With r2SCAN, we obtain for S replacing Co at the coincidence heterointerface of CoAl(110) and the Si-terminated (111) face of 3C-SiC (one solute atom per 0.90 nm², with SiC strained 3.1% and -3.3% to fit a 8:11 surface-cell match at 12.4° rotation) (remark: not checked against measurements; an idealized interface, with no sites tried inside the SiC; the host has moments that may be an artifact; the interface was relaxed in a higher electronic state; includes a transfer of charge that parted faces wouldn't have) an E_seg at the SiC fracture surface vs. a bulk CoAl substitutional site (negative = bound) of -4.91 eV.